Computed values

With r2SCAN+U, we obtain for triclinic Ti5Pb5O14 [P1] a mass that the first step gives off as O2 of 2.5 %.
With r²SCAN, we obtain for tetragonal Ru2Ba3O7 [I4/mmm] a mass that the first step gives off as O2 of 2.2 %.
Calculations on cubic GaNi2O4 [Fd-3m] with r²SCAN yield a mass that the first step gives off as O2 of 2.2 %.
With r2SCAN+U, we obtain for FeTiO3 [Cc] a mass that the first step gives off as O2 of 10.5 %.
With r2SCAN+U, we obtain for triclinic Ti2ZrO6 [P1] a mass that the first step gives off as O2 of 3.8 %.